a 5-atom Bi cluster on bare TiC(100) (lowest flat-lying form) was studied in r2SCAN+rVV10, where its min. d(Bi–Bi), intracluster equals 3.17 Å, its shortest distance to a surface C atom equals 2.26 Å, its total Bader charge of the cluster equals 0.64 e, its net spin magnetization of the cluster by Hirshfeld partitioning equals 0.0 μ_B and its metal–support adhesion energy of the whole cluster, with the free cluster held in its adsorbed shape (positive if bound) equals 9.64 eV.

Within RPBE//rev-vdW-DF2, adsorbed SiCl2N(CH3)2 on Si/Ti-terminated Ti5Si3(0001) (remark: the same calculation in rev-vdW-DF2 missed its lab check; the program warned about an electronic state) is found to have a formation energy with gas-phase CH4, NH3, SiH4, HCl and H2 molecules as reference of -1.06 eV.

Within r2SCAN+rVV10, Ta/N co-doped SrTiO3 perovskite (1 Ta replacing Ti and 1 N replacing O per 8 f.u.) (most stable configuration found, fully relaxed, P1 symmetry, pseudocubic a ≤ b ≤ c) (remark: this method missed its lab check; the cell is polar, so this may be a frozen ferroelectric's response; omits the quantum motion that keeps real SrTiO3 non-polar) is found to have a fraction of the c-axis ionic permittivity due to the soft mode of 0.20.

Within DFT-r2SCAN, interstitial O in amorphous InGaZnO4 of low density (5.53 g/cm³) (at a site where it rests at charge 0 as a peroxide ion, with O bonded to Zn at 1.96 Å, In at 2.13 Å, and O bonded to In at 2.18 Å, In at 2.24 Å, In at 2.33 Å) (remark: a learned potential made the glass; not checked against measurements, and a related check on crystals missed; a single hole may be bound too weakly; one site in one model; includes a lasting rearrangement of the glass) is found to have a charge-state transition level (-1/0) under the CBM of 0.52 eV, a charge-state transition level (-1/0) referenced to the VBM of 0.88 eV and a charge-state transition level (-2/-1) referenced to the VBM of 0.41 eV.

Within optB88-vdW//rev-vdW-DF2, MoI4 on the Si-terminated (112) surface of tetragonal MoSi2 bearing 6.5 CH3 species per nm² (in-plane cell area 1.24 nm²) (remark: the same calculation in rev-vdW-DF2 missed its lab check on clean surfaces; the surface itself rearranges; an adsorbed state may be short-lived; it may split as it lands; the layer has a lower arrangement that the search missed; may include a further rebuilding of the surface; it binds differently on the clean surface) is found to have an adsorption energy difference from the bare surface (positive if weaker) of 2.72 eV.

the reaction Rh(C2H4)2(acac)* → Rh(CH3C(O)CHC(CH2)O)(C2H4)2* + H* on Rh(111) precovered with 10.2 Si per nm² (1.57 nm² cell, acac: acetylacetonate) was studied in optB88-vdW//rev-vdW-DF2 (remark: the same calculation in rev-vdW-DF2 missed its lab check on clean surfaces' barriers; the surface itself rearranges), where its transition-state energy relative to the gas-phase reactant equals -2.65 eV.

F on O's site next to Y on Hf's site in HfO2 (Pca21) (in its lowest form at each charge) was studied in DD-r2SCAN (remark: not checked against measurements), where its charge-state transition level (0/+1) referenced to the VBM equals 0.84 eV, its pressure coefficient of ε(+1/0) − EV equals -4 meV/GPa and its ∂(E_CBM − ε(+1/0))/∂P equals 15 meV/GPa.

Within DFT-r2SCAN, O vacancy with 2 added H atoms near the amorphous HfO2/amorphous SiO2 interface (distance from interface 1 into the amorphous SiO2: 0.8 Å) (remark: one site in one model; a nearby site is lower; a lower state of another sort isn't counted; the passivant doesn't stay bonded at the defect; an unsure charge correction; not checked against measurements) is found to have an E_bind (>0 if bound) with respect to 2 separate H_i at 4.0 Å inside a-SiO2, EF at the a-HfO2 valence-band maximum of 1.02 eV.

Within r2SCAN on r2SCAN+rVV10 geometries, an F atom (bonded to 3 La of the surface; F-surface La 2.38 to 2.55 Å) of reacted NF3 (split into NO (with O from the slab, on La and O) and 3 × F (on La)) on bare hexagonal La2O3(0001) surface (coverage 0.83 × 10¹⁴ cm⁻²) (remark: other products may be lower) is found to have an initial-state Bader charge of F (no core hole) of -0.82 e.

Within LAK with a full core hole on r2SCAN geometries, an O atom (neighbours Ga at 1.80 Å (which has 4 O), Ga at 1.92 Å (5 O), In at 2.16 Å (6 O)) in amorphous ternary oxide containing indium and gallium in a mole ratio of 2 to 1 (pristine, quenched model 5, 1 eV broadening, energies calibrated against the measured ZnO peak) (remark: not checked against measurements; a learned potential made the glass) is found to have an O K-edge absorption intensity at the top of peak 1 of 4 (as a cross section) of 0.94 Mb, a cross section at the 2nd of 4 maxima in the O K-edge NEXAFS of 0.90 Mb, an O K-edge absorption cross section at the 3rd of 4 peaks of 0.73 Mb and a cross section at the 4th of 4 maxima in the O K-edge XANES of 0.36 Mb.

Within DFT-r2SCAN, oxygen vacancy in amorphous In–Zn–O (In:Zn = 1:2) (remark: a learned potential made the glass; not checked against measurements; the RPA puts such levels lower in energy; some of its traps are shallow in r2SCAN, and may ionise in a larger cell) is found to have a sample-to-sample standard deviation of the ε(+2/0) charge transition level, each charge state at its most stable site of 0.13 eV.

The (Hf(Al) + B(Al)) complex in AlN (charge 0, spin 1/2, about C1 symmetry, nucleus: Al with 4 N at 1.87 to 1.89 Å, 3.06 Å from the atom with the most spin) was studied in r2SCAN on HSE06 geometries (remark: the isotropic part lacks core polarization), where its ²⁷Al Fermi contact coupling A_iso equals 36.7 MHz and its axial part b of the aluminum-27 hyperfine interaction (A∥ = A_iso + 2b) equals -0.38 MHz.

An O atom (bonded to 1 In and 2 Ga at 1.87 to 2.29 Å) in amorphous InGaZnO_x (In/Ga/Zn molar ratio 2/3/1) (no defects, quench #5) was studied in r2SCAN with semicore states (remark: such values missed their lab check; a learned potential made the glass), where its ¹⁷O C_Q equals 5.70 MHz.

Within CCSD(T)//ωB97X-D3(BJ), the vapor-phase conversion of HfF4 to Hf(CH3N(CH3)NH)F3 by protonolysis with (CH3)2NNH2 (byproduct HF) (remark: the same calculation in ωB97M-V missed its lab check on transition metals' reaction enthalpies) is found to have an enthalpy change of the reaction at 298 K of 38.8 kJ/mol.

O2 adsorbed on OH-terminated amorphous Ta2O5 (4.7 OH nm⁻²) (intact molecule, surface coverage 0.79 nm^-2) was studied in HSE06-D3//r2SCAN+rVV10 (remark: not checked against measurements; one small patch, and a learned potential made the glass; the surface is metastable, as it has a lower form), where its adsorption energy (negative if bound) equals -0.18 eV.

The reaction H2S(g) → S(surface) + H2(g) on initially bare Si(100), with buckled dimers (p(2×2)), after adsorbing 3.4 S per nm² (1.18 nm² cell) was studied in rev-vdW-DF2//r2SCAN+rVV10 (remark: r2SCAN+rVV10 missed its lab check on metals; a rebuilt layer, which a real surface needn't reach), where its mean reaction energy between zero coverage and this coverage equals -1.58 eV.

A Zn atom (bonded to 7 Al of the surface) of the adsorbed product of the step ZnEt* → Zn* + Et* (earlier: ZnEt2 dissociates at its bond to Et) on bare Al(111) surface (coverage 0.91 × 10¹⁴ cm⁻²) was studied in r2SCAN ΔSCF on r2SCAN+rVV10 geometries (remark: not checked against measurements; the product may have lower forms), where its work-function-corrected Zn 2p3/2 core-level shift relative to Zn bonded to 2 C in gaseous ZnEt2 (adsorbate-free surface Φ added) equals -2.77 eV, its initial-state part of the Zn 2p3/2 shift (relative to Zn bonded to 2 C in gaseous ZnEt2, after adding the adsorbate-free surface's work function) equals 1.09 eV and its final-state (screening) part of the Zn 2p3/2 shift (relative to Zn bonded to 2 C in gaseous ZnEt2, after adding the adsorbate-free surface's work function) equals -3.86 eV.

Within DFT-r2SCAN, nitrogen-doped ZnTe (F-43m) with a dopant concentration of 2.8×10²⁰ atoms/cm³ (1.56% of the tellurium replaced) (neutral dopants in a periodic supercell, lattice constants fixed at the undoped r2SCAN+rVV10 values, without SOC) (remark: not checked against measurements) is found to have a hole Fermi energy measured down from the top of the valence band of 0.094 eV and an εc − εF of 1.633 eV.

A surface O atom (bonded to 3 Mo, and to Hf of the adsorbate; 0.1 Å above the adsorbate-free surface's top heavy atom; one of 2 alike) beside intact adsorbed Hf(NEtMe)4 on Mo(110), with half a layer of O in threefold hollows (2×1) (coverage 0.55 per nm²) was studied in r2SCAN on r2SCAN+rVV10 geometries (remark: at best metastable, as a reacted form is lower), where its initial-state Bader charge of O (no core hole) equals -1.19 e and its O Bader charge (core-hole state, incl. hole charge) equals -0.80 e.

Within rev-vdW-DF2, the band of the C-H stretch of CH bonded to two C and Zr (5 modes per cell) at the reacting site after the step O-SiMe3* + ZrCp(NMe2)3 → O-Zr(C5H5)(NMe2)2* + SiMe3(NMe2) (earlier: SiMe3(NMe2) binds at O-H and loses NMe2 as HNMe2) on α-cristobalite SiO2(101) slab bearing 4.9 single silanols (≡Si-OH) per square nanometer of surface (in-plane cell area of 1.6 nm²) (remark: not checked against measurements; the product may have lower forms) is found to have an IR intensity per cell with the field normal to the surface of 4.4 km/mol.

Within transition-state theory with Eckart tunneling on PBE0-D3(BJ)//ωB97X-D3(BJ), the gas-phase protolysis Pt(MeCp)(CH3)2F + HF → Pt(MeCp)(CH3)F2 + CH4 (remark: the same calculation in ωB97M-V missed its lab check on rates; part of the path wasn't followed, so the barrier may be higher) is found to have a log10 of the bimolecular rate constant in cm³/(molecule·s) at 100 °C (high-pressure limit) of -33.4, a log10 of the bimolecular rate constant in cm³/(molecule·s) at 200 °C (high-pressure limit) of -29.1, a log10 of the bimolecular rate constant in cm³/(molecule·s) at 300 °C (high-pressure limit) of -26.3 and a log10 of the bimolecular rate constant in cm³/(molecule·s) at 400 °C (high-pressure limit) of -24.3.

Within DFT-r2SCAN, cleavage on the (001) plane of RuO2 (P42/mnm) (rutile-type structure) (remark: this method missed its lab check; leaves out plastic flow and lattice trapping) is found to have an ideally brittle (Griffith) mode I toughness, minimised over crack front orientation of 1.26 MPa m^0.5 and a Griffith fracture toughness K_Ic (max. over crack front orientations) of 1.31 MPa m^0.5.

Within r2SCAN+rVV10//rev-vdW-DF2, SiH2Cl2 adsorbed on Co/Si-terminated CoSi(100) precovered with 4.3 PF3 per nm² (1.17 nm² cell) (remark: the same calculation in rev-vdW-DF2 missed its lab check on clean surfaces; an adsorbed state may be short-lived; it may split as it lands; the slab's lower magnetic state isn't used) is found to have an adsorption energy difference from the bare surface (positive if weaker) of 0.73 eV.

The (Y(Zr) + F(O)) complex in monoclinic O2Zr (charge +1, spin 1/2, on the O site with 3 Zr at a mean 2.09 Å, about C1 symmetry, nucleus: O with 3 Zr at 2.07 to 2.18 Å, 2.59 Å from the atom with the most spin) was studied in r2SCAN on HSE06 geometries, where its ¹⁷O NQCC equals -2.46 MHz and its spin-up minus spin-down electron count in the atom's Voronoi cell equals 0.150 electrons.